monoclinic CuAlSeTe (010) (space group Cc, monoclinic) (12.2 Å thick) was studied in WC (remark: doubtful: it includes the strain energy of another functional's geometry), where its surface energy equals 0.45 J/m2.
The (010) surface of Ti3VC2N2 (space group C2/m) (6.0 Å film) was studied in DFT-LDA (remark: doubtful: it includes the strain energy of another functional's geometry), where its surface energy equals 3.42 J/m2.
Within MACE-MPA-0 (machine-learned potential), tetragonal SrCoNiP2 (100) (space group I-4m2, tetragonal) (3.8 Å thick) is found to have a surface energy of 1.02 J/m2.
hexagonal Y2TeSe (11-20) (space group P63/mmc, hexagonal) (4.1 Å thick) was studied in PET-MAD-S 1.6 (machine-learned potential), where its surface energy equals 0.71 J/m2.
Within r2SCAN meta-GGA, the (100) surface of La5CoAu2 (space group Pbam) (9.0 Å film) is found to have a surface energy of 0.68 J/m2.
Within HISS, the (100) surface of V5Au (space group Cmmm) (4.4 Å film) (remark: doubtful: it includes the strain energy of another functional's geometry) is found to have a surface energy of 2.43 J/m2.
Within DFT (PBEsol), ThCr2Si2-type SrRh2As2 (100) (6.0 Å thick) is found to have a surface energy of 1.20 J/m2.
Within MACE-MPA-0 (machine-learned potential), tetragonal Ir8Co (100) (space group I4/mmm, tetragonal) (16.1 Å thick) is found to have a surface energy of 2.92 J/m2.
cubic AuCuSi (110) (space group F-43m, cubic) (4.0 Å thick) was studied in DFT (PBEsol), where its surface energy equals 1.01 J/m2.
The (010) surface plane of orthorhombic barium magnesium fluoride (BaMgF4) (space group Cmc21, orthorhombic) (21.9 Å thick) was studied in r2SCAN+SOC (remark: doubtful: it includes the strain energy of another functional's geometry), where its surface energy equals 0.37 J/m2.
monoclinic Pd2AuCu2 (001) (space group C2/m, monoclinic) (4.3 Å thick) was studied in HSE06 hybrid DFT (remark: doubtful: it includes the strain energy of another functional's geometry), where its surface energy equals 1.54 J/m2.
The (10-10) surface of HfCu2Al (space group P63/mmc) (7.2 Å film) was studied in HSE03 (remark: doubtful: it includes the strain energy of another functional's geometry), where its surface energy equals 2.27 J/m2.